| crystal | space group | system | method | remark | result |
|---|---|---|---|---|---|
| Fe2ZnAl | P4/mmm, no. 123 | - | LDA | - | net magnetization 1.00 Bohr magnetons per atom |
| HfZr3VN5 | I4mm, no. 107 | v_{N}^0 center (next to 4 V and 2 Zr), 50-atom supercell, referenced to the pure elements | SevenNet-l3i5 (machine-learned potential) | not the ground state | formation energy 2.06 eV |
| ordered Sn0.125Ge0.875 | C2/m, no. 12 | Bi_{Sn} center, on 1 of 4 sublattice sites | GFN1-xTB (tight binding) | - | N(E) within ~0.4 eV of EF 0.177 states/eV per atom |
| In5AlAs6(10-10) surface | P31m, no. 157 | thickness t = 12.7 Å | N12-SX | - | calculated lowest direct band-gap energy E_dir 1.581 eV |
| NiAl2O4 | I41/amd, no. 141 | Rh_{Ni} center, on 1 of 4 sublattice sites | LDA+U | - | N(E) within ~0.4 eV of EF 0.230 states/eV per atom; spin polarization near the Fermi level -22.56 %; total spin moment ms of the cell 8.745 μB; maximum spin magnetic moment on a single atom 2.013 μB |
| Zr3GeO8 | I-42m, no. 121 | Co_{Ge} center, on 1 of 4 sublattice sites | r2SCAN | doubtful: two programs disagree under PBEsol | energy of substitution 3.60 eV |
| β-MoGe2 | I4/mmm, no. 139 | Si_{Ge} center, on 1 of 18 sublattice sites | r2SCAN+D3(BJ) | - | N(E) within ~0.4 eV of EF 0.186 states/eV per atom |
| CdZn4Se4Te(11-20) surface | R3m, no. 160 | thickness t = 8.2 Å | r2SCAN | - | ionisation energy 5.74 eV |
| Al2In2PAsSb2 | Amm2 | - | PBEsol | - | longitudinal sound speed in the polycrystalline material 4.479 km s⁻¹; transverse sound velocity vt of the polycrystalline aggregate 2.450 km s⁻¹; Debye temperature derived from elastic moduli 268.7 K |
| MgSc2Zr | P4/mmm | Ti substituting for Zr, 1 in 8 | r2SCAN | - | energy of substitution 0.32 eV |
| Ba3LaO4 | P-1, no. 2 | S_{O} center (next to 4 Ba and 2 La), on 1 of 16 sublattice sites | r2SCAN | - | unit-cell parameter a 3.855 Å; b 6.734 Å; lattice constant c 6.748 Å; average bond length at the dopant site (6 nearest neighbors) 2.923 Å; volumetric strain based on volume per atom 3.419 % |
| full-Heusler Rh2NiSn(1 1 0) surface | - | thickness t = 4.3 Å | optPBE-vdW | - | net magnetization 0.42 Bohr magnetons per atom |
| VTi3C3N(11-20) surface | R3m, no. 160 | thickness t = 7.5 Å | HISS | - | N(E) within ~0.2 eV of EF 0.246 states/eV per atom |
| Ti2CrIr | P4/mmm, no. 123 | - | PBEsol | - | formation enthalpy -0.54 eV/atom |
| Nb4ZnSi(1 0 1) surface | P4/mcc, no. 124 | thickness t = 5.9 Å | PBEsol | - | N(E) within ~0.2 eV of EF 0.993 states/eV per atom |
| ZnInPS | R3m | Ga substituting for Zn, 1 in 7 | PBEsol | - | total spin moment ms of the cell 0.926 μB; maximum spin magnetic moment on a single atom 0.197 μB |
| Sn4GeSe10 | C2/m | sheet, 1 layer | LDA | - | energy of cleavage 0.21 J/m2 |
| Hf6Sb2As(10-10) surface | P-62m, no. 189 | thickness t = 6.5 Å | r2SCAN | - | calculated VBM–CBM gap 0.00 eV |
| Al3PAsSb(1 1 0) surface | C2221, no. 20 | thickness t = 11.0 Å | r2SCAN | - | average nearest-neighbor distance 2.451 Å; vertical distance between the film's topmost and bottommost nuclei 10.28 Å; closest atom–atom distance 2.342 Å |
| PdCu4 | C2/m, no. 12 | V_{Pd}^0 center, 30-atom simulation cell | PBEsol | - | N(E) within ~0.4 eV of EF 0.325 states/eV per atom |
| defect antifluorite Li6CoO4 | - | S_{O} center, on 1 of 16 sublattice sites | PBEsol | - | total spin moment ms of the cell 12 μB; maximum spin magnetic moment on a single atom 2.341 μB |
| MgHf3Pd4 | P4/mmm, no. 123 | V_{Hf}^0 center (site 3 of 3), 32-atom simulation cell | PBEsol | - | N(E) within ~0.4 eV of EF 0.721 states/eV per atom |
| InGa3P2As2 | Cm, no. 8 | - | r2SCAN | - | calculated VBM–CBM gap 1.05 eV |
| double perovskite Ca2MgWO6(0 1 0) surface | - | thickness t = 8.3 Å | GAM | - | ionisation energy 5.46 eV |